Task: estimate the r2SCAN result for tin on the aluminum site in Pt2PdAl (Fmmm, no. 69) (site fraction 1/8).
Answer: density of states within about 0.4 eV of the Fermi level 0.516 states/eV per atom

Q: What does PBEsol give for Ag substituting for In in Mg7In (C2/m) (1 in 4)?
A: The density of states within about 0.4 eV of the Fermi level is 0.419 states/eV per atom.

Task: estimate the BEEF-vdW result for silicon on the aluminum site (site 3 of 7) in CuAl3 (P-3m1, no. 164) (2.08% Si doping).
Answer: density of states within about 0.4 eV of the Fermi level 0.358 states/eV per atom

Task: estimate the r2SCAN+rVV10 result for zinc on the germanium site in NbGe2 (P3212, no. 153) (site fraction 1/18).
Answer: density of states within about 0.4 eV of the Fermi level 0.316 states/eV per atom